DFT results

Calculations on Ho2In (P63/mmc) with DFT-r2SCAN yield a volume-normalized absorption cross section of a small nanosphere in water (400–700 nm) of 19 μm²/μm³ and a volume-normalized absorption cross section of a small nanosphere in water (700–1350 nm) of 5.0 μm²/μm³.

With DFT-r2SCAN, we obtain for Ca2Pt4Sn3Bi (P-4m2) a volume-normalized absorption cross section of a small nanosphere in water (400–700 nm) of 28 μm²/μm³ and a volume-normalized absorption cross section of a small nanosphere in water (700–1350 nm) of 5.0 μm²/μm³.

With DFT-r2SCAN, we obtain for Y₄PtAg₃ (No. 123) a volume-normalized absorption cross section of a small nanosphere in water (400–700 nm) of 34 μm²/μm³ and a volume-normalized absorption cross section of a small nanosphere in water (700–1350 nm) of 7.1 μm²/μm³.

With DFT-r2SCAN, we obtain for Sc₄NbZn₅ (No. 123) a volume-normalized absorption cross section of a small nanosphere in water (400–700 nm) of 16 μm²/μm³ and a volume-normalized absorption cross section of a small nanosphere in water (700–1350 nm) of 5.8 μm²/μm³.

Calculations on Mg₂SnS (No. 166) with DFT-r2SCAN yield a volume-normalized absorption cross section of a small nanosphere in water (400–700 nm) of 23 μm²/μm³ and a volume-normalized absorption cross section of a small nanosphere in water (700–1350 nm) of 5.5 μm²/μm³.

With DFT-r2SCAN, we obtain for Sc₈P₄Se₃ (No. 12) a volume-normalized absorption cross section of a small nanosphere in water (400–700 nm) of 15 μm²/μm³ and a volume-normalized absorption cross section of a small nanosphere in water (700–1350 nm) of 13 μm²/μm³.

Calculations on Sc₂Pd₃Ag₄ (No. 12) with DFT-r2SCAN yield a volume-normalized absorption cross section of a small nanosphere in water (400–700 nm) of 14 μm²/μm³ and a volume-normalized absorption cross section of a small nanosphere in water (700–1350 nm) of 8.3 μm²/μm³.

Calculations on HfZrNb14 (Cmmm) with DFT-r2SCAN yield a volume-normalized absorption cross section of a small nanosphere in water (400–700 nm) of 15 μm²/μm³ and a volume-normalized absorption cross section of a small nanosphere in water (700–1350 nm) of 3.4 μm²/μm³.

Calculations on Ni8Sn (I4/mmm) with DFT-r2SCAN yield a volume-normalized absorption cross section of a small nanosphere in water (400–700 nm) of 18 μm²/μm³ and a volume-normalized absorption cross section of a small nanosphere in water (700–1350 nm) of 3.9 μm²/μm³.

With r2SCAN+rVV10, we obtain for AsTe3 (Cmmm) a volume-normalized absorption cross section of a small nanosphere in water (400–700 nm) of 2.9 μm²/μm³ and a volume-normalized absorption cross section of a small nanosphere in water (700–1350 nm) of 0.42 μm²/μm³.

With DFT-r2SCAN, we obtain for Ca₂LaCu₄Ga₂ (No. 12) a volume-normalized absorption cross section of a small nanosphere in water (400–700 nm) of 28 μm²/μm³ and a volume-normalized absorption cross section of a small nanosphere in water (700–1350 nm) of 5.0 μm²/μm³.

Calculations on ScFe₆Si₆ (No. 191) with DFT-r2SCAN yield a volume-normalized absorption cross section of a small nanosphere in water (400–700 nm) of 13 μm²/μm³ and a volume-normalized absorption cross section of a small nanosphere in water (700–1350 nm) of 5.1 μm²/μm³.